Computed values

crystal; space group; system; theory; result
Cs2FCl; R-3m; +1.2% biaxial strain parallel to (0001); LDA; calculated direct gap Eg,dir 4.600 eV
SnGeSb2Te5; Cm; +2% biaxial strain in the (010) plane; BLYP; calculated band-gap energy 0.00 eV